Simulation summary

transition-state theory on rev-vdW-DF2//r2SCAN+rVV10 run on amorphous HfO2 film surface with an areal OH density of 6.7/nm², reaction O-H* + Hf(MeCp)2Me2 → O-Hf(MeCp)2Me* + CH4 (Hf(MeCp)2Me2 = dimethylbis(methylcyclopentadienyl)hafnium) at a full inhibitor layer of butanethiol (bound by BuSH + OH* → C4H9S* + H2O; 3.3 per nm²), less one molecule per cell,, 1.19 nm² cell, gas at 10 Pa (remark: not checked against measurements; one patch of a glass that a learned potential made; with estimated vibrations) finished: Arrhenius activation energy of the reaction from the adsorbed state at 250 °C = 0.44 eV, log10 of the rate constant from the adsorbed state in s⁻¹ at 250 °C = 7.5, log10 of the rate constant of the reverse reaction in s⁻¹ at 250 °C = -9.6, log10 of the probability of reaction per gas-surface collision at 250 °C = -4.0
rev-vdW-DF2 run on tetragonal NbO2 (#88) (remark: not checked against measurements) finished: Gibbs energy of formation, harmonic approximation, 200 °C, O2 pressure 1 bar, from solid Nb = -2.392 eV/atom, Gibbs energy of formation, harmonic approximation, 300 °C, O2 pressure 1 bar, from solid Nb = -2.330 eV/atom, Gibbs energy of formation, harmonic approximation, 400 °C, O2 pressure 1 bar, from solid Nb = -2.268 eV/atom
r2SCAN + Landauer transport run on F at a symmetric tilt GB (Σ11, GB plane (113), rotation axis [1-10]) in Mo (bcc), interstitial, 3.04 solute atoms per nm² (remark: this method missed its lab check on pure metals' clean boundaries; the solute changed the boundary's structure; may not be converged) finished: excess specific resistance relative to the clean boundary = 0.201 fΩ m², area-normalized resistance = 1.06 fΩ m², average probability of electron reflection = 56.4 %, G/A (Landauer) = 0.5324 ×10¹⁵ S/m²
transition-state theory on rev-vdW-DF2//r2SCAN+rVV10 run on methylated a-SiO2 (SiOCH model) with 2.8 Si-CH3 and 1.4 OH per nm², H2 adsorbed on a full inhibitor layer of acetic acid (bound by AcOH + OH* → C2H3O2* + H2O; 0.7 per nm²), 1.45 nm² cell (remark: r2SCAN+rVV10 missed its lab check on layers' densities and losses; one patch of a glass that a learned potential made; the slab may have a lower form) finished: log10 of the molecular desorption rate constant in s⁻¹ at 150 °C = 12.5, log10 of the molecular desorption rate constant in s⁻¹ at 250 °C = 12.5, log10 of the molecular desorption rate constant in s⁻¹ at 350 °C = 12.5, log10 of the molecular desorption rate constant in s⁻¹ at 450 °C = 12.5
PBEsol ΔSCF on r2SCAN+rVV10 geometries run on hydroxylated α-Al2O3 (0001) facet with bridge-bonded OH at a surface concentration of 15.3/nm², N atom (in C3H8HfN; bonded to 2 C and Hf) of the adsorbed product of the step O-H* + (O)2Hf(NEtMe)2* → (O)3Hf(NEtMe)* + HNEtMe (earlier: Hf(NEtMe)4 binds at O-H and loses NEtMe as HNEtMe, then the grafted group loses NEtMe as HNEtMe to another O-H), coverage 0.73 per nm² (remark: not checked against measurements; the product may have lower forms) finished: N 1s binding energy shift vs. N bound to 2 C and Hf in gaseous TEMAH = -1.17 eV
PBEsol ΔSCF on r2SCAN+rVV10 geometries run on bare θ-TaN(0001), ending in Ta, surface N atom (bonded to 6 Ta; 1.5 Å below the surface's top heavy atom; one of 12 alike) (remark: its lab check passed, but had no case like this) finished: N 1s binding energy (referenced to the Fermi level, calibrated to one measured line) = 398.04 eV, ΔE_B(N 1s) relative to the substrate line = -0.18 eV
vdW-DF2 run on HF adsorbed on bare IrO2(110), coverage 0.83 per nm², reacted: split into F (on Ir) and H (on O), 1 F-H bond opened (remark: the thin slab distorts) finished: length of the shortest adsorbate-to-surface F-Ir bond = 1.99 angstrom
transition-state theory on r2SCAN-D4//PBE0-D3(BJ) run on the gas-phase reaction GaMe2Cl + HF → GaMe2F + HCl (remark: not checked against measurements; the saddle lies below the separated products; the reactants first form a complex; the barrier from the reactants' complex may be much higher) finished: log10 of the pseudo-first-order rate constant in s⁻¹ at 100 Pa of co-reactant and 200 °C = 4.6, log10 of the pseudo-first-order rate constant in s⁻¹ at 100 Pa of co-reactant and 300 °C = 4.3, log10 of the pseudo-first-order rate constant in s⁻¹ at 100 Pa of co-reactant and 400 °C = 4.1